Computed values

[Ga(CH4N2S)(H2O)5]3+ (solvent: water), octahedral, singlet, ligand bound by 1 S; ligand, in any protonation state: thiourea / B3LYP-D4/C-PCM with 12 explicit outer waters / mean bond length from Ga to the ligand's S 2.401 Å / mean bond length from Ga to water 2.023 Å / number of hydrogen bonds donated to the outer waters 13 / number of hydrogen bonds accepted from the outer waters 0.00